Simulation summary

Calculations on P(C)-V(C) in 4H-SiC (4H polytype, charge +2, spin 1/2, on the quasi-cubic site of C and the quasi-cubic site of C, about C1 symmetry, nucleus: P with 4 Si at 2.16 to 2.21 Å, part of the defect, 3.56 Å from the atom with the most spin) with PBEsol on HSE06 geometries (remark: the isotropic part lacks core polarization; in a test radical the isotropic part was over 25% off the all-electron value) yield an isotropic ³¹P hyperfine coupling constant of 4.70 MHz and a dipolar ³¹P hyperfine coupling T (A∥ = A_iso + 2T) of 5.17 MHz.
With LAK ΔSCF on r²SCAN geometries, we obtain for a Ga atom (with a share of the trapped electrons; neighbours O at 1.86, 1.88 and 2.01 Å; nearest metal In at 2.70 Å; 1.6 Å from the defect) at an O vacancy (charge 0; the missing O was bonded to 1 In and 2 Ga; nearest metals Ga at 1.6 Å, In at 1.6 Å, Ga at 2.7 Å, Ga at 3.0 Å and In at 3.2 Å) in a-InGaO (In:Ga = 1:1) (remark: not checked against measurements; a learned potential made the glass) a gallium 2p core-level binding energy minus its mean value in the film without defects of -1.10 eV.
With PBE0-D3(BJ), we obtain for the gas-phase reaction SiH(NMe2)3 + NH3 → Si(NH2)(NMe2)3 + H2 a 298 K reaction enthalpy of -50.0 kJ mol⁻¹ and a ΔS of reaction at T = 298 K and p = 1 bar of -28 J/(mol K).
Calculations on 1,3-dimethylimidazol-2-ylidene adsorbed on Mo(110), with half a layer of O in threefold hollows (2×1) (coverage 0.89 per nm², intact) with r²SCAN+rVV10 yield a shortest adsorbate–surface C–Mo distance of 2.30 Å, a largest Δr(C–H) upon adsorption of 0.017 Å and a largest Δr(C–N) upon adsorption of -0.010 Å.
With B3LYP-D4/C-PCM, we obtain for the intermediate formed during Si–N scission of Si(CH₂SiH₃)(OH)₂-NHSiH₃ (SiCN model cluster) by OH⁻ in water (3 further explicit waters, etchant at 1 mol/L, associative path; at this point: adduct) a Si(central)–N(leaving) bond length of 1.767 Å.
Calculations on the Be(Ga) defect in beta-Ga₂O₃ (on the 4i site with 4 O neighbours at a mean 1.85 Å) with r²SCAN with HSE06 band edges + a polaron self-interaction correction (remark: such peaks were too low in GaN; this method missed its lab check on levels) yield a luminescence band maximum for radiative capture of an electron by the defect with charge 0 of 1.40 eV.
Calculations on an O atom (bonded to 3 In; to 3 In and 1 Zn without the defect; 2.82 Å from the defect) at interstitial H (charge -1; as H on metal; nearest metals In at 1.8 Å, In at 2.1 Å, Zn at 2.6 Å, Ga at 3.1 Å and In at 3.2 Å) in a-InGaZnO (In:Ga:Zn = 3:1:2) with r2SCAN (remark: not checked against measurements; a learned potential made the glass; usually not the lowest form at this charge; without the cell's charged background, about 0.2 eV higher per unit of positive charge; with the core hole its sign may differ) yield an O 1s BE shift (initial state only) vs. mean O BE of the defect-free film of -0.48 eV and an initial-state chemical shift of the O 1s XPS binding energy from the same atom's defect-free value of -0.28 eV.
Calculations on gaseous MnBr(CO)2 (name: bromodicarbonylmanganese) with ωB97M-V//ωB97X-D3(BJ) (remark: not checked against measurements; a ground state's spin is unsure; spin-contaminated) yield an adiabatic electron affinity (EA_a) of 1.62 eV and an anion vertical detachment energy of 2.16 eV.
With transition-state theory on optB88-vdW//r²SCAN+rVV10, we obtain for the reaction O-H* + HfCl4 → O-HfCl3* + HCl at a full inhibitor layer of methanesulfonic acid (bound by MeSO3H + OH* → CH3SO3* + H2O; 4.2 per nm²), less one molecule per cell, on amorphous HfO₂ surface bearing 6.7 OH groups per nm² (1.19 nm² cell, gas at 10 Pa) (remark: not checked against measurements; one patch of a glass that a learned potential made; the reference layer relaxed to a lower form; with estimated vibrations) a log10(r_net / s⁻¹) per site at 150 °C, competing reactions neglected of 4.1, a log10(r_net / s⁻¹) per site at 250 °C, competing reactions neglected of 3.9 and a log10(r_net / s⁻¹) per site at 350 °C, competing reactions neglected of 3.4.
Calculations on Ga-doped ZnO (P63mc, 2.08% of Zn sites substituted, 8.8×10²⁰ cm⁻³) (periodic array of neutral dopants, at the undoped r2SCAN lattice, no spin-orbit coupling) with LAK on r²SCAN geometries (remark: not checked against measurements) yield a Fermi-surface band velocity as a fraction of the undoped band's, corrected for folding by the dopant superlattice of 1, a band-unfolding weight on the Fermi surface of 99 %, a Ga contribution to the band at the Fermi level of 1.7 % and a pre-doping band weight on the replaced atom at EF of 0.9 %.
Calculations on (Al, Ta) co-doped rutile TiO₂ with 1 Al and 1 Ta on Ti sites in 8 formula units (lowest arrangement found, (110) film clamped to the lattice of IrO2, space group Cm, the ideal rutile cell's axes a ≤ b, single domain at 0 K and fixed strain) with PBEsol (remark: the same calculation in r2SCAN+rVV10 missed its lab check; for one orientation of the dopants; the cell is polar, so this may be a frozen ferroelectric's response; r2SCAN+rVV10 missed a lab check of how strain shifts anatase's soft mode; undoped rutile TiO2 comes out much too soft) yield an induced polarization along the film normal at E = 1 MV/cm (softer bias polarity) of 9.13 μC/cm² and an ESD (1 MV/cm, field normal to film, softer sense) of 4.91 J/cm³.
Calculations on the aqueous conversion of [Sn(C2H6O7P2)(OH)2(H2O)2] (octahedral, singlet, ligand bound by 2 phosphoryl O, protonated at alcohol O and phosphoryl O ×2) to [Sn(C2H7O7P2)(OH)3(H2O)2] (octahedral, singlet, ligand bound by 1 phosphoryl O, protonated at alcohol O and phosphoryl O ×3) (balanced by liquid water; ligand, in any protonation state: 1-hydroxyethane-1,1-diphosphonate) with r²SCAN-D4/SMD//B3LYP-D4 with no outer waters (remark: not checked against measurements) yield a change in standard Gibbs free energy at 25 °C of 23.3 kJ mol⁻¹.
With HSE06, we obtain for Mo on B's site in Al7BN8 (Cm) (an ordered alloy) (remark: less sure for a partly filled d or f shell; a charge may not be stable; the carriers may be the host's own; the host's gap may be too narrow) a (-/3-) transition level above the valence band of 4.95 eV and a (-/3-) transition level below the conduction band of 0.10 eV.
With r2SCAN, we obtain for Zn at the Cu/TaN coincidence phase boundary, (111) plane of Cu against the Ta-terminated (0001) plane of WC-type TaN (most stable interstitial site, one solute atom per 0.66 nm², matched at 4:3 surface cells, rotated by 30°, TaN strained by -0.6% and -0.6%) (remark: not checked against measurements; an idealized interface, with no sites tried inside the TaN) a dopant or impurity segregation energy, bulk Cu substitutional site as zero (negative if trapped) of 0.81 eV.
Calculations on an O atom (bonded to 3 In and 1 Zn; 2.80 Å from the defect) at an O vacancy (charge 0; the missing O was bonded to 3 In and 1 Zn; nearest metals In at 1.7 Å, In at 1.9 Å, Zn at 2.2 Å, In at 2.7 Å and In at 3.5 Å) in a-InGaZnO (In:Ga:Zn = 5:1:3) with r2SCAN (remark: not checked against measurements; a learned potential made the glass; with the core hole its sign may differ) yield an O 1s BE shift (initial state only) vs. mean O BE of the defect-free film of 0.13 eV and an initial-state chemical shift of the O 1s XPS binding energy from the same atom's defect-free value of 0.06 eV.
Calculations on I adatom layer on the (111) face of platinum (1.29 nm² cell) with RPBE//rev-vdW-DF2 yield an adsorbate formation energy averaged over the layer, 0.8 nm⁻², with the chemical potential set by I2(g) of -1.18 eV, an adsorbate formation energy averaged over the layer, 1.6 nm⁻², with the chemical potential set by I2(g) of -1.13 eV, an adsorbate formation energy averaged over the layer, 2.3 nm⁻², with the chemical potential set by I2(g) of -1.08 eV, an adsorbate formation energy averaged over the layer, 3.1 nm⁻², with the chemical potential set by I2(g) of -1.03 eV, an adsorbate formation energy averaged over the layer, 3.9 nm⁻², with the chemical potential set by I2(g) of -0.95 eV and an adsorbate formation energy averaged over the layer, 4.7 nm⁻², with the chemical potential set by I2(g) of -0.88 eV.
With rev-vdW-DF2, we obtain for HF adsorbed on Rh(111) precovered with 6.0 N per nm² (1.01 nm² cell) (remark: the layer rearranges into a lower form than its reference) a net Bader charge of the adsorbate of -0.01 e, a change in surface work function after adsorption of -0.17 eV and an ω_max of the adsorbate (harmonic) of 3782 cm⁻¹.
With r²SCAN+rVV10, we obtain for the polar Pca2₁ phase of Hf₀.₅Zr₀.₅O₂ with 3.12 cat.% Al and F on 1.56% of anion sites (stress-free, one quasi-random Zr16Hf15AlO63F cell, uniform polarization reversal with oxygen crossing the cation planes, through Pbcm) (remark: not checked against measurements) a switching barrier Eb of 141.2 meV per formula unit, an energy difference between the reversed and initial states at fixed dopant positions of 1.2 meV per formula unit and a spontaneous polarisation along c, taken as half the switched charge of 69.4 μC/cm².
Calculations on NbO (Pm3̄m) with r²SCAN+rVV10//rev-vdW-DF2 (remark: not checked against measurements; has imaginary modes) yield a ΔHf(298 K) from Nb(s) and O₂(g, 1 bar), harmonic approximation of -2.260 eV/atom.
With rev-vdW-DF2, we obtain for the band of the umbrella of GeH3 bonded to Ge (one mode per cell) at the reacting site before the step GeH3* → GeH* + H2(g) (at two bonded surface atoms (Ge-GeH3 and Ge-H)) on Ge(110) with adsorbed H covering the rest of the surface (1.4 nm² cell) a harmonic frequency of 742 cm⁻¹.
With r²SCAN on r²SCAN+rVV10 geometries, we obtain for a C atom (bonded to H, 2 C and Ru; one of 4 alike) of intact adsorbed (benzene)(1,3-cyclohexadiene)ruthenium on bare RuAl(110) (coverage 1.00 per nm²) (remark: partly dissociated, with a bond stretched by over 18%; at best metastable, as a reacted form is lower) a C Bader charge (ground state) of -0.11 e, a net Bader charge of the core-ionized carbon atom, core-hole charge included of -1.21 e, an extra electrons in the adsorbate's Bader volumes with the core hole relative to the ground state (overestimate of charge transfer) of 0.85 and a CLS_max − CLS_min for C 1s over like atoms (initial state) of 0.37 eV.
With r2SCAN, we obtain for a monolayer of SnTe isostructural with SnS (at +2% biaxial strain, relaxed from a polar start) (remark: not checked against measurements) a 2D stress σ along the armchair direction (σ > 0 for tension) of 0.55 N/m and a σ_zigzag (2D, tension positive) of 0.99 N/m.
With r²SCAN ΔSCF on r²SCAN+rVV10 geometries, we obtain for a Ru atom (in C8H8O2Ru; bonded to 6 C, and to 3 Cu of the surface) of reacted tricarbonyl(1,3-cyclohexadiene)ruthenium (split into C8H8O2Ru (on Cu) and CO (on Cu)) on clean Cu(111) (coverage 1.14 per nm²) (remark: not checked against measurements; other products may be lower; less sure for a transition metal in a compound) a core-level Ru 3d5/2 binding-energy shift (relative to Ru bonded to 7 C in gaseous Ru(chd)(CO)3, after adding the adsorbate-free surface's work function) of -2.06 eV, an initial-state part of the Ru 3d5/2 shift (relative to Ru bonded to 7 C in gaseous Ru(chd)(CO)3, after adding the adsorbate-free surface's work function) of 0.35 eV and a final-state (screening) part of the Ru 3d5/2 shift (relative to Ru bonded to 7 C in gaseous Ru(chd)(CO)3, after adding the adsorbate-free surface's work function) of -2.41 eV.
With rev-vdW-DF2, we obtain for Ir-adsorbed IrSi(011) (Si termination, axis order b < a < c) (1.57 nm² cell) (remark: the surface itself rearranges; lies above a mixture of thinner and denser layers in rev-vdW-DF2; may be far too high, as forms that rebuild the surface were set aside) a φ (coverage 10.2 nm⁻²) of 5.39 eV, a Δq_Bader per adsorbate (mean, negative for electron gain) at 10.2 nm⁻² of -0.36 e, a φ (coverage 12.7 nm⁻²) of 5.54 eV and a Δq_Bader per adsorbate (mean, negative for electron gain) at 12.7 nm⁻² of -0.32 e.
Calculations on Ga(Si)-Feᵢ in Si-I (charge +1, spin 2, about Cs symmetry, nucleus: Ga with 4 Si at 2.34 to 2.49 Å and 1 Fe at 2.43 Å, part of the defect, 2.43 Å from the atom with the most spin) with DD-PBE0 on HSE06 geometries yield a net spin within the atom's Voronoi cell of 0.095 electrons.
Calculations on SiF₃(OH)₃²⁻ (aq) (octahedral, singlet) with ωB97M-V/SMD//B3LYP-D4 with no outer waters yield a min. Si-F Wiberg bond order (WBO) of 0.45, a maximum Si–F Wiberg bond index of 0.47, a lowest Si–OH WBI of 0.55 and a max Wiberg BO for Si–hydroxo bonds of 0.57.
Calculations on an In atom (bonded to 6 O; to 5 O without the defect; 2.72 Å from the defect) at interstitial H (charge +1; as a hydroxyl; nearest metals Zn at 2.4 Å, Zn at 2.5 Å, In at 2.7 Å, Ga at 3.5 Å and In at 3.6 Å) in InGaZnO₄ (amorphous, low density, 5.24 g/cm³) with HSE06 on r²SCAN geometries (remark: such values missed their lab check, which had only other elements; a learned potential made the glass) yield an indium-115 quadrupolar coupling C_Q of -251 MHz.
With ωB97M-V//ωB97X-D3(BJ), we obtain for gaseous Ag(N2) (name: (dinitrogen)silver) (remark: not checked against measurements) a vertical IP of 7.15 eV, an adiabatic ionization energy of 6.70 eV, a vertical first electron affinity of 1.06 eV, an adiabatic electron affinity (EA_a) of 1.12 eV and an anion vertical detachment energy of 1.12 eV.
Calculations on the Na(Mg) defect in periclase (MgO) with r²SCAN with HSE06 band edges + a polaron self-interaction correction (remark: the host's gap may be too narrow; this method missed its lab check) yield a (0/-) acceptor level above the valence band of 1.17 eV and a (0/-) acceptor level below the conduction band of 5.37 eV.
With r²SCAN+rVV10//rev-vdW-DF2, we obtain for Cu(hfac)2 adsorbed on Al-terminated θ-CuAl2(001) precovered with 2.7 C2H5 per nm² (1.83 nm² cell, hfac: hexafluoroacetylacetonate) (remark: the same calculation in rev-vdW-DF2 missed its lab check on clean surfaces; the surface itself rearranges; it may split as it lands) an adsorption energy, with more negative values meaning stronger binding of -6.29 eV.
Calculations on gas-phase F⁺ formation via e⁻ + OsF → Os + F⁺ + 2e⁻ with B2GP-PLYP-D3(BJ)//ωB97X-D3(BJ) (remark: not checked against measurements; includes a large, rough spin-orbit shift) yield a thermodynamic threshold energy at 0 K of 21.69 eV.
Calculations on the reaction O-H* + Ru(EtCp)2 → O-Ru(EtCp)* + EtCpH (Ru(EtCp)2 = bis(ethylcyclopentadienyl)ruthenium) at a full inhibitor layer of trimethoxy(propyl)silane (bound by Si(nPr)(OMe)3 + H* → SiC5H13O2* + CH4O; 1.6 per nm²) on amorphous Ta₂O₅ surface bearing 4.7 OH groups per nm² (1.27 nm² cell) with optB88-vdW//r²SCAN+rVV10 (remark: not checked against measurements; one patch of a glass that a learned potential made; the slab has a lower form) yield a reaction energy from the separated reactants to the adsorbed products of 0.45 eV.